First-principles data

* rutile germanium oxide, Au_i, in the most stable geometry along its diffusion pathway: DFT-HSE06 (remark: not checked against measurements) P_min (q = +1, E_F at VBM), lowest principal value of the elastic dipole tensor P_ij (P > 0 for expansion) 32.2 eV, middle principal elastic dipole moment at charge +1, Fermi level at VBM (sign convention: positive expands the crystal) 41.7 eV, elastic dipole tensor, max. principal value (q = +1, E_F at VBM, > 0 for expansion) 43.2 eV
* amorphous In-Ga-Zn oxide (In:Ga:Zn = 3:2:1), O atom (bonded to 1 In and 2 Ga; 2.81 Å from the defect) at an O vacancy (charge 0; the missing O was bonded to 1 In and 2 Ga; nearest metals Ga at 1.5 Å, Ga at 1.7 Å, In at 2.7 Å, Ga at 3.3 Å and Zn at 3.6 Å): DFT-r2SCAN (remark: not checked against measurements; a learned potential made the glass; with the core hole its sign may differ) initial-state oxygen 1s core-electron binding energy minus its mean value in the film without defects 0.22 eV, initial-state O 1s core-level binding energy shift relative to the same atom in the defect-free structure 0.04 eV
* the gas-phase oxidative addition Rh(hfac)(CO) + HI → RhH(hfac)I(CO), hfac: hexafluoroacetylacetonate: ωB97X-D3(BJ) Hirshfeld partial charge on Rh in the reaction product 0.38 e
* alpha-quartz silicon dioxide, (S_O + N_O) complex, lowest-energy structure taken separately for each charge: DFT-HSE06 (remark: not checked against measurements) ΔE_form at ε_vol = -1.5% (hydrostatic), q = -1, E_F at VBM 75 meV, ΔE_form at ε_vol = +1.5% (hydrostatic), q = -1, E_F at VBM -74 meV, formation energy at -2% (001) biaxial strain relative to the unstrained crystal, charge state -1, Fermi level at the valence band maximum 214 meV, formation energy at +2% (001) biaxial strain relative to the unstrained crystal, charge state -1, Fermi level at the valence band maximum -212 meV, formation energy at -1% strain under [100] uniaxial stress relative to the unstrained crystal, charge state -1, energetically most favourable orientation, Fermi level at the valence band maximum 33 meV, formation energy at +1% strain under [100] uniaxial stress relative to the unstrained crystal, charge state -1, energetically most favourable orientation, Fermi level at the valence band maximum -82 meV
* BiSbTe3 (P2/m), Co_Sb, atomically ordered alloy: r²SCAN+rVV10 shortest Co–Te bond length, q = -2 2.70 angstrom, Co off-site displacement, q = -2 0.06 angstrom
* hexagonal lanthanum(III) oxide, Ti_La, charge +2, spin 1/2, about Cs symmetry, nucleus: O with 5 La at 2.67 to 2.81 Å and 4 O at 2.96 to 2.97 Å, with the most spin: DD-PBE0 on HSE06 geometries a_iso(¹⁷O) -39.0 MHz, anisotropic ¹⁷O hyperfine coupling constant b (A∥ = a + 2b) -125 MHz, ¹⁷O nuclear quadrupole coupling e²Qq/h -15.8 MHz, N↑ − N↓ in the atom's Voronoi cell 0.881 electrons
* β-silicon nitride, Bi_Si, q = -1, Bi relaxed off-site to a vacancy–interstitial-like geometry, no electron–phonon scattering, isotropic average: r²SCAN + T-matrix and Boltzmann transport (remark: this method missed its lab check on dopants that give free carriers; the defect's scattering is probably a little low; this method makes the pure crystal's conductivity far too high) lattice contribution to the thermal conductivity at room temperature with 1 × 10¹⁷ defects per cm³ 203 W/mK, phonon thermal conductivity at room temperature and a defect density of 1 × 10¹⁸ cm⁻³ 189 W/mK, κ_ph (T = 300 K, n_def = 1 × 10¹⁹ cm⁻³) 136 W/mK, lattice heat conductivity for 1 × 10²⁰ defects per cubic centimetre at room temperature 50.7 W/mK
* aluminum (Al) (Fm-3m), B-O interstitial pair, 108-site supercell, B–O distance 4.42 Å, no shared host neighbors, B coordinated by 6 Al and O by 4 Al: RPBE on rescaled r²SCAN geometries (remark: not checked against measurements) binding energy of the complex (positive if association is favoured) -0.017 eV
* La/P co-doped tetragonal HfO2 (P42/nmc) with 3.12% La and 3.12% P on the cation sites, unstressed, disorder represented by a single Hf30LaPO64 quasirandom cell: DFT-PBEsol (remark: not checked against measurements; the tetragonal cell is distorted, and is tetragonal only on average) calculated band gap (counting any defect levels) 4.51 eV
* formation of GeH3SiH2Cl from GeH4 and SiHCl via gas-phase insertion: transition-state theory with Eckart tunneling on CCSD(T)//ωB97X-D3(BJ) (remark: the same calculation in ωB97M-V missed its lab check on rates; a lower saddle may exist; may be far slower at low pressure; its basis overbinds saddles with such heavy atoms, so the barrier is probably too low) base-10 logarithm of the limiting high-pressure rate constant k_∞ in cm³ molecule⁻¹ s⁻¹ at 100 °C -15.6, base-10 logarithm of the limiting high-pressure rate constant k_∞ in cm³ molecule⁻¹ s⁻¹ at 200 °C -15.0, base-10 logarithm of the limiting high-pressure rate constant k_∞ in cm³ molecule⁻¹ s⁻¹ at 300 °C -14.6, base-10 logarithm of the limiting high-pressure rate constant k_∞ in cm³ molecule⁻¹ s⁻¹ at 400 °C -14.3
* clean Ni(111), ordered monolayer of the phosphonic acid C2H7O3P (R-PO(OH)2 → RPO3H* + ½ H2, R = ethyl), coverage 3.21 molecules nm⁻², 1 per surface cell: r²SCAN+rVV10 on rev-vdW-DF2 geometries (remark: this kind of calculation missed its lab check; such changes were mostly too negative) work-function modification Δϕ due to the coating -1.34 eV
* shorted thin-film capacitor of wurtzite-structured Ga0.67Sc0.33N(0001) with Rh-terminated RhAl(001) as top and bottom electrodes, 8 cation planes thick, ordered alloy with zigzag chains of the rarer cation, CsCl-type RhAl strained to fit the film, abrupt single-domain model, planes numbered from the interface P points away from: r²SCAN+rVV10 (remark: not checked against measurements) layer-averaged cation Bader charge (cation layer 1) 1.68 e, layer-averaged cation Bader charge (cation layer 2) 1.70 e, layer-averaged cation Bader charge (cation layer 3) 1.70 e, layer-averaged cation Bader charge (cation layer 4) 1.70 e, layer-averaged cation Bader charge (cation layer 5) 1.70 e, layer-averaged cation Bader charge (cation layer 6) 1.70 e
* aqueous conversion of [Hf(C6H4O2)(H2O)6]²⁺ (dodecahedral, singlet, ligand bound by 2 phenolic O) to [Hf(C6H4O2)(H2O)5]²⁺ (capped trigonal prismatic, singlet, ligand bound by 2 phenolic O), balanced by liquid water; ligand, in any protonation state: catecholate: r²SCAN-D4/SMD//B3LYP-D4 with no outer waters (remark: not checked against measurements) standard free energy change ΔG° at 25 °C 3.3 kJ mol⁻¹
* ZnTe (F-43m) with a substitutional antimony concentration of 1.1×10²¹ cm⁻³ (6.25% of the tellurium sublattice), neutral dopants in a periodic supercell, lattice constants fixed at the undoped r2SCAN+rVV10 values, without SOC: DFT-r2SCAN (remark: not checked against measurements) hole Fermi energy (E_v − E_F) with the acceptors replaced by host atoms and their holes compensated by jellium 0.250 eV
* m-hafnium dioxide, (H_i + Ta_Hf) complex, lowest-energy structure taken separately for each charge: DD-r²SCAN (remark: not checked against measurements) relaxation volume ΔV_rel of the 0 charge state -2.1 Å^3, dE_f/dε for biaxial strain in the (001) plane, tension positive, q = 0 -12 meV/%, strain derivative of the defect formation energy under uniaxial tension along [100], charge state 0 4 meV/%
* WO2F2* → WO2F* + F* on O-precovered, Si-terminated tetragonal WSi2(112) (4.8 O/nm²), cell cross-section 1.24 nm^2: r²SCAN+rVV10//rev-vdW-DF2 (remark: the same calculation in rev-vdW-DF2 missed its lab check on clean surfaces' barriers; the barrier may be too high, as the path starts above the reactants' lowest state; the saddle has no imaginary mode on a rigid slab; the surface itself rearranges; any barrier to entering the layer is left out) E_TS − E(gas-phase reactant) -3.31 eV